DFT results

According to r²SCAN, bismuth magnesium titanate (Bi₂MgTiO₆) in P4mm has an electrons per atom (filled shells, O 2p) of 5.0 and a band centre from the valence band top (filled shells, O 2p) of -3.08 eV.
At the r²SCAN level, Ni₄Sr₃Ge₄ in Immm shows an elastic constant (C11) of 148 GPa, an elastic constant (C12) of 42.4 GPa, an elastic constant (C13) of 65.2 GPa, an elastic constant (C22) of 116 GPa, an elastic constant (C23) of 53.3 GPa and an elastic constant (C33) of 144 GPa.